According to DFT-PBEsol, the (100) facet of CdSeO$_4$ (space group Pmn2$_1$, No. 31) (thickness t = 6.6 Å) has an E$_{vac}$ − E$_{VBM}$ of 7.88 eV.
At the r2SCAN+D3(BJ) level, the (110) facet of BiCdS$_2$Cl (space group C2/m, No. 12) (thickness t = 11.3 Å) shows an E$_{vac}$ − E$_{VBM}$ of 6.27 eV.
According to DFT-r2SCAN, the (100) facet of ZnHg$_3$Te$_4$ (space group I$\bar{4}$2m, No. 121) (thickness t = 6.4 Å) (remark: doubtful: the cells may differ in a second way, such as a distortion that only some of them made, so their differences needn't come from the stated change) has an E$_{vac}$ − E$_{VBM}$ of 5.61 eV.
According to DFT-HSE06, the (11$\bar{2}$0) facet of ZnSiO$_3$ (space group R3m, No. 160) (thickness t = 11.0 Å) has an E$_{vac}$ − E$_{VBM}$ of 8.01 eV.
According to DFT-PBEsol, the (010) facet of Ba$_2$GeBi$_2$ (space group C2/m, No. 12) (thickness t = 6.9 Å) has an E$_{vac}$ − E$_{VBM}$ of 3.12 eV.
According to HSEsol, the (11$\bar{2}$0) facet of PbS (space group P6$_3$/mmc, No. 194) (thickness t = 8.1 Å) has an E$_{vac}$ − E$_{VBM}$ of 4.88 eV. Measurements on PbS (Fm-3m) find an ionisation energy of 5 eV (photoemission threshold).
According to DFT-HSE06, a sheet of InSbS4 (space group P2/m) (2 layers) has an E$_{vac}$ − E$_{VBM}$ of 6.97 eV.
At the mTASK level, the (11$\bar{2}$0) facet of HfBaP$_2$ (space group R$\bar{3}$m, No. 166) (thickness t = 5.8 Å) shows an E$_{vac}$ − E$_{VBM}$ of 2.66 eV.
At the MS1 level, the (100) facet of Rb$_2$N$_3$I (space group P4/mbm, No. 127) (thickness t = 9.3 Å) shows an E$_{vac}$ − E$_{VBM}$ of 5.21 eV.
At the AM05 level, the (010) surface of K2PdS2 (space group Cmc21) (22.9 Å film) shows an E$_{vac}$ − E$_{VBM}$ of 2.85 eV.
According to r2SCAN+rVV10, the (010) surface of CsVSSe2 (space group P-1) (19.7 Å film) has an E$_{vac}$ − E$_{VBM}$ of 3.38 eV.
According to DFT-PBEsol, the (11$\bar{2}$0) facet of MoW$_2$SiC$_4$ (space group P3m1, No. 156) (thickness t = 4.7 Å) has an E$_{vac}$ − E$_{VBM}$ of 4.62 eV.
According to DFT (LDA), the (010) facet of Al$_5$NAs$_4$ (space group Cm, No. 8) (thickness t = 7.7 Å) has an E$_{vac}$ − E$_{VBM}$ of 5.38 eV.
At the DFT-r2SCAN level, the (11$\bar{2}$0) facet of CdMgSTe (space group R3m, No. 160) (thickness t = 8.6 Å) shows an E$_{vac}$ − E$_{VBM}$ of 5.77 eV.
According to DFT-HSE06, the (100) facet of Ga$_2$CaSiN$_4$ (space group I$\bar{4}$2m, No. 121) (thickness t = 12.3 Å) has an E$_{vac}$ − E$_{VBM}$ of 6.04 eV.
At the rev-vdW-DF2 level, a sheet of In2PbF4 (space group I4/mmm) (4 layers) shows an E$_{vac}$ − E$_{VBM}$ of 4.81 eV.
According to TASK, the (101) surface of Rb2PdBr4Cl2 (space group I4/mmm) (5.9 Å film) has an E$_{vac}$ − E$_{VBM}$ of 6.55 eV.
According to DFT-HSE06, the (101) facet of PdS (space group P4$_2$/mmc, No. 131) (thickness t = 12.1 Å) has an E$_{vac}$ − E$_{VBM}$ of 6.15 eV.
At the r2SCAN+D3(BJ) level, a sheet of CdAt$_2$ (space group P$\bar{3}$m1, No. 164) (1 ML) shows an E$_{vac}$ − E$_{VBM}$ of 6.03 eV.
According to DFT-r2SCAN, the (010) facet of TlKO (space group C2/m, No. 12) (thickness t = 5.4 Å) has an E$_{vac}$ − E$_{VBM}$ of 3.34 eV.
At the DFT-HSE06 level, the (110) surface of Ba2YOsO6 (space group Fm-3m) (5.9 Å film) (remark: not the ground state) shows an E$_{vac}$ − E$_{VBM}$ of 3.97 eV.
According to DFT-PBEsol, the (0001) facet of Bi$_2$Sr$_3$ (space group R$\bar{3}$c, No. 167) (thickness t = 10.8 Å) has an E$_{vac}$ − E$_{VBM}$ of 2.18 eV.
At the DFT (LDA) level, the neutral Sn$_\text{Se}$ defect (site 2 of 2) in a sheet of Sn$_3$S$_2$Se$_4$ (27-atom supercell) (remark: doubtful) shows an E$_{vac}$ − E$_{VBM}$ of 5.44 eV.
At the DFT (LDA) level, a sheet of InSbS (space group Cm, No. 8) (1 ML) (remark: doubtful) shows an E$_{vac}$ − E$_{VBM}$ of 6.64 eV.